According to PySCF (B3LYP-D4), the (HF)(H2O)2 model has a binding energy per monomer of 26.9 kJ mol⁻¹, a nonadditive fraction of the interaction energy of 16.9 % and a lowest monomer removal energy of 47.4 kJ mol⁻¹.
At the counterpoise-corrected MP2/CBS with CCSD(T) correction for pairs and strains level, the (HF)2(HBr)3 model shows a binding energy per monomer of 13.9 kJ mol⁻¹.